Calculated properties

crystal & symmetry & system & theory & remark & result \\
\hline
Co2 Sc1 Sn1 & #225 & (001) biaxial strain, ε = +3% & HSE06 & doubtful & E(ε) − E(0) 14.16 meV atom⁻¹; average in-plane stress (tensile positive) 4.418 GPa \\
Bi2 Mg1 Te4 & #166 & +3.6% [0001]/[1-100] shear strain & GFN1-xTB (tight binding) & - & E(ε) − E(0) 3.101 meV atom⁻¹; shear stress 1.162 GPa \\
Ag2 Cl6 Zr1 & #148 & (0001) biaxial strain, ε = -2% & r2SCAN+rVV10 & - & E(ε) − E(0) 2.498 meV atom⁻¹; average in-plane stress (tensile positive) -0.820 GPa \\
H1 Rb1 S1 & #63 & (001) plane strained biaxially by +2%, remaining dimensions unchanged & r2SCAN+D3(BJ) & - & E(ε) − E(0) 1.920 meV atom⁻¹; average in-plane stress (tensile positive) 0.587 GPa \\
BaMg2SeS2 & Immm & -1.5% uniaxial strain along [001] & LDA & - & E(ε) − E(0) 1.629 meV atom⁻¹; uniaxial stress (+ tensile, − compressive) -1.437 GPa \\
As1 Ga1 & - & +6.75% [001]/[110] shear strain & GFN1-xTB (tight binding) & - & E(ε) − E(0) 12.67 meV atom⁻¹; shear stress 2.528 GPa \\
ceria (CeO2) & #225 & (111) biaxial strain, ε = +1.5% & r2SCAN & - & E(ε) − E(0) 3.808 meV atom⁻¹; average in-plane stress (tensile positive) 3.309 GPa \\
C7 Mo2 Si2 Ti3 & #160 & (0001) biaxial strain, ε = -2.25% & HSE12 & - & E(ε) − E(0) 16.22 meV atom⁻¹; average in-plane stress (tensile positive) -10.13 GPa \\
Cu2 S3 Se1 Sn1 Zn1 & #1 & +2% [010] uniaxial strain & r2SCAN & - & E(ε) − E(0) 1.341 meV atom⁻¹; uniaxial stress (+ tensile, − compressive) 1.061 GPa \\
Ge1 Si1 & #187 & +3.6% [0001]/[11-20] shear strain & r2SCAN & - & E(ε) − E(0) 4.578 meV atom⁻¹; shear stress 1.910 GPa \\
orthorhombic NiGe & #62 & +3% [010] uniaxial strain & PBEsol & doubtful & E(ε) − E(0) 3.270 meV atom⁻¹ \\
Ir1 Si1 Ta1 & #216 & (001) plane strained biaxially by -2.25%, remaining dimensions unchanged & BLYP & - & E(ε) − E(0) 26.61 meV atom⁻¹; average in-plane stress (tensile positive) -10.95 GPa \\
F8 Sn2 Zr1 & #12 & (001) biaxial strain, ε = +2.4% & rVV10 & - & E(ε) − E(0) 3.972 meV atom⁻¹; average in-plane stress (tensile positive) 1.596 GPa \\
Cs1 I2 Li1 & #129 & -1.5% [001] uniaxial strain & PET-OMat-S (machine-learned potential) & - & E(ε) − E(0) 0.594 meV atom⁻¹; uniaxial stress (+ tensile, − compressive) -0.306 GPa \\
Ca2Hf3O8 & C2/m & +1.5% shear strain between [100] and [010] & LDA & - & E(ε) − E(0) 0.328 meV atom⁻¹; shear stress 0.531 GPa \\
orthorhombic WO3 & #60 & -0.5% [100] uniaxial strain & CHGNet 0.3.0 (machine-learned potential) & - & E(ε) − E(0) 0.147 meV atom⁻¹; uniaxial stress (+ tensile, − compressive) -1.079 GPa \\
In1 Ru2 Y3 & #123 & (110) biaxial strain, ε = -2% & SevenNet-l3i5 (machine-learned potential) & - & E(ε) − E(0) 4.018 meV atom⁻¹; average in-plane stress (tensile positive) -1.476 GPa \\
Al1 Co1 Mn2 & #216 & (110) biaxial strain, ε = +1.5% & r2SCAN & - & E(ε) − E(0) 5.218 meV atom⁻¹; average in-plane stress (tensile positive) 4.214 GPa \\
Bi2 Ca1 O6 Sr1 & #146 & (10-10) biaxial strain, ε = -1.5% & PBEsol & - & E(ε) − E(0) 2.850 meV atom⁻¹; average in-plane stress (tensile positive) -2.039 GPa \\
Br3 Cs1 Pb1 & #63 & (010) biaxial strain, ε = +3.6% & PBEsol & - & E(ε) − E(0) 6.172 meV atom⁻¹; average in-plane stress (tensile positive) 0.780 GPa \\
L12 TaCo3 & #221 & (111) biaxial strain, ε = +1.6% & EAM (force field) & - & E(ε) − E(0) 7.672 meV atom⁻¹; average in-plane stress (tensile positive) 6.043 GPa \\
As1 Bi1 Sb2 Y4 & #65 & (001) biaxial strain, ε = -2.4% & MACE-MPA-0 (machine-learned potential) & - & E(ε) − E(0) 12.57 meV atom⁻¹; average in-plane stress (tensile positive) -2.995 GPa \\
Cd1 O8 Sn3 Zn1 & #8 & +1.5% [010] uniaxial strain & r2SCAN & - & E(ε) − E(0) 2.159 meV atom⁻¹; uniaxial stress (+ tensile, − compressive) 3.529 GPa \\
P & #10 & -0.5% [010] uniaxial strain & r2SCAN+D3(BJ) & - & E(ε) − E(0) 0.292 meV atom⁻¹; uniaxial stress (+ tensile, − compressive) -0.932 GPa \\